{"formula": "Sb₃AsS₃", "sg": "R3̄m, no. 166", "case": "(0001)-plane biaxial strain: +1.5%", "xc": "rev-vdW-DF2", "density of states within about 0.4 eV of the Fermi level [states/eV per atom]": 0.127, "energy relative to the unstrained cell [meV/atom]": 3.142, "mean in-plane stress, positive in tension [GPa]": 1.349}
{"formula": "NbWMn₄", "sg": "P3̄m1, no. 164", "xc": "GGA-PBEsol", "remark": "doubtful: the average over energy may be far from the value at the Fermi level itself, and can even change the other way", "density of states within about 0.4 eV of the Fermi level [states/eV per atom]": 1.369}
{"formula": "MgCd₂Y₃Au₂Ag", "sg": "Ama2, no. 40", "xc": "HISS", "density of states within about 0.4 eV of the Fermi level [states/eV per atom]": 0.538}
{"formula": "IrCoNi2Si8", "sg": "R-3m", "case": "at 6 GPa", "xc": "HISS", "density of states within about 0.4 eV of the Fermi level [states/eV per atom]": 0.134}
{"formula": "TiMo₃S₂Se₆", "sg": "P3m1, no. 156", "xc": "rev-vdW-DF2", "density of states within about 0.4 eV of the Fermi level [states/eV per atom]": 0.169}
{"formula": "Ti5SSe9", "sg": "P3m1", "xc": "optB88-vdW", "density of states within about 0.4 eV of the Fermi level [states/eV per atom]": 0.371}
{"formula": "UPt₂In", "sg": "I4/mmm, no. 139", "case": "(001)-plane biaxial strain: +3%", "xc": "PBEsol+SOC", "density of states within about 0.4 eV of the Fermi level [states/eV per atom]": 1.559, "largest spin moment on one atom [μB]": 0.677, "largest orbital moment on one atom, in size [μB]": 0.761}
{"formula": "CrAl₁₂", "sg": "Im3̄, no. 204", "xc": "PBEsol+SOC", "density of states within about 0.4 eV of the Fermi level [states/eV per atom]": 0.402}
{"formula": "ordered In₀.₈₇₅Al₀.₁₂₅P", "sg": "Pmm2, no. 25", "xc": "LDA", "remark": "doubtful: the cells may differ in a second way, such as a distortion that only some of them made, so their differences needn't come from the stated change", "density of states within about 0.4 eV of the Fermi level [states/eV per atom]": 0.337}
{"formula": "C14 TiCr₂", "case": "(101̄0)-plane biaxial strain: -2.25%", "xc": "GGA-PBEsol", "density of states within about 0.4 eV of the Fermi level [states/eV per atom]": 0.736, "energy relative to the unstrained cell [meV/atom]": 14.90, "mean in-plane stress, positive in tension [GPa]": -8.476}
{"formula": "TiNbS4", "sg": "C2/m", "xc": "HSE", "density of states within about 0.4 eV of the Fermi level [states/eV per atom]": 0.255}
{"formula": "TiWS₂Se₂", "sg": "P3̄m1, no. 164", "case": "+1% (0001) biaxial strain, out-of-plane dimension fixed", "xc": "GFN1-xTB (tight binding)", "remark": "doubtful: it relaxed to a cell whose proportions differ from the given one's by over 8%", "density of states within about 0.4 eV of the Fermi level [states/eV per atom]": 0.634, "energy relative to the unstrained cell [meV/atom]": 2.080, "mean in-plane stress, positive in tension [GPa]": 1.760}
{"formula": "MoZrSeTe₃", "sg": "P3m1, no. 156", "xc": "HSE", "density of states within about 0.4 eV of the Fermi level [states/eV per atom]": 0.175}
{"formula": "Pb₂HfNbO₆", "sg": "P4/mmm, no. 123", "case": "ordered, space group P4/mmm, 67% unlike pairs", "xc": "r2SCAN+SOC", "density of states within about 0.4 eV of the Fermi level [states/eV per atom]": 0.462}
{"formula": "Sb7GaP2As6", "sg": "Pmm2", "case": "on the lattice of In7GaP2As6", "xc": "GGA-PBEsol", "density of states within about 0.4 eV of the Fermi level [states/eV per atom]": 0.409}
{"formula": "NiCo₃Si₈", "sg": "Cmmm, no. 65", "case": "-2.4% (001) biaxial strain, out-of-plane dimension fixed", "xc": "GGA-PBEsol", "density of states within about 0.4 eV of the Fermi level [states/eV per atom]": 0.265, "energy relative to the unstrained cell [meV/atom]": 21.34, "mean in-plane stress, positive in tension [GPa]": -11.90}
{"formula": "ordered Hf₃Te₀.₇₅S₀.₂₅", "sg": "P1, no. 1", "case": "(001)-plane biaxial strain: +3.6%", "xc": "HSE", "density of states within about 0.4 eV of the Fermi level [states/eV per atom]": 0.483}
{"formula": "Mo3Si5C8", "sg": "P3m1", "xc": "LDA", "density of states within about 0.4 eV of the Fermi level [states/eV per atom]": 0.363}
{"formula": "La4In3", "sg": "R-3", "xc": "HISS", "density of states within about 0.4 eV of the Fermi level [states/eV per atom]": 0.776}
{"formula": "C14 TaCo₂", "case": "+1.5% uniaxial strain parallel to [112̄0]", "xc": "r²SCAN", "density of states within about 0.4 eV of the Fermi level [states/eV per atom]": 1.349, "energy relative to the unstrained cell [meV/atom]": 3.047, "uniaxial stress, positive in tension [GPa]": 5.228}
{"formula": "Mn₄FeCoAl₆", "sg": "Amm2, no. 38", "xc": "GGA-PBEsol", "density of states within about 0.4 eV of the Fermi level [states/eV per atom]": 0.783, "spin polarisation near the Fermi level [%]": -59.75, "largest spin moment on one atom [μB]": 2.064}
{"formula": "Ge₅Te₆", "sg": "R3̄m, no. 166", "case": "+2% (0001) biaxial strain, out-of-plane dimension fixed", "xc": "TASK", "density of states within about 0.4 eV of the Fermi level [states/eV per atom]": 0.430}
{"formula": "NbNi₅Mo₆", "sg": "Immm, no. 71", "xc": "r²SCAN", "density of states within about 0.4 eV of the Fermi level [states/eV per atom]": 1.137}
{"formula": "Nb₅Si₃", "sg": "I4/mcm, no. 140", "case": "+3% axial strain along [100] at fixed cross-section", "xc": "GGA-PBEsol", "density of states within about 0.4 eV of the Fermi level [states/eV per atom]": 0.447, "energy relative to the unstrained cell [meV/atom]": 16.72, "uniaxial stress, positive in tension [GPa]": 10.88}